First-principles data

HfC [Fm3̄m], Rh impurity, rich limits set by the pure elements or spontaneous vacancies, ignoring other compounds / RPBE on r2SCAN geometries (remark: the same calculation in r2SCAN missed its lab check; this route is in doubt) / equilibrium activation energy of diffusion by Hf vacancies, from its most stable site (Hf-rich) 10.48 eV / equilibrium activation energy of diffusion by Hf vacancies, from its most stable site (C-rich) 9.36 eV